Compound & Space group & Functional & Reflectance at 450 nm [%] & Reflectance at 550 nm [%] & Reflectance at 633 nm [%] & Reflectance at 650 nm [%] \\
\hline
TiV$_{3}$ & Fm$\bar{3}$m, no. 225 & r2SCAN & 49 & 49 & 52 & 52 \\
MoNb$_{4}$W$_{5}$ & P4/mmm, no. 123 & r2SCAN & 54 & 56 & 59 & 60 \\
CoCu & R$\bar{3}$m, no. 166 & r2SCAN & 61 & 70 & 71 & 72 \\
Ag$_{2}$AuCa & Cmcm, no. 63 & r2SCAN & 69 & 69 & 68 & 69 \\
B$_{3}$CoMo & Cmcm, no. 63 & r2SCAN & 54 & 59 & 59 & 59 \\
IrPt & R$\bar{3}$m, no. 166 & r2SCAN & 74 & 76 & 78 & 78 \\
InPt$_{6}$Y & P4/mmm, no. 123 & r2SCAN & 64 & 58 & 56 & 56 \\
CuMgY$_{2}$ & Cmcm, no. 63 & r2SCAN & 54 & 51 & 53 & 54 \\
RuPd3Al4 & P4/mmm & r2SCAN & 33 & 53 & 59 & 61 \\
Cu$_{4}$Pt$_{4}$Rh & I4/mmm, no. 139 & r2SCAN & 59 & 69 & 74 & 74 \\
Ni$_{2}$Pr & Fd$\bar{3}$m, no. 227 & r2SCAN & 61 & 60 & 58 & 57 \\
Ca4IrZn & C2/c & r2SCAN & 49 & 60 & 63 & 63 \\
Al$_{2}$La$_{3}$Mg & P$\bar{3}$m1, no. 164 & r2SCAN & 64 & 60 & 58 & 58 \\
Al$_{2}$Rh$_{3}$Zn & P4/mmm, no. 123 & r2SCAN & 49 & 50 & 51 & 51 \\
Sc3Ir2Zn & P4/mmm & r2SCAN & 40 & 48 & 58 & 59 \\
WZn$_{3}$Zr$_{4}$ & P4/mmm, no. 123 & r2SCAN & 51 & 50 & 51 & 50 \\